HfMnAu4 (P4/mmm), at 16 GPa by hybrid DFT (HSE06) => computed band gap 0.00 eV
lead telluride (PbTe) (P63/mmc, No. 194), ε_biax = -1.2% in the (11-20) plane by DFT (r2SCAN) => strain normal to the (11-20) plane 1.327 %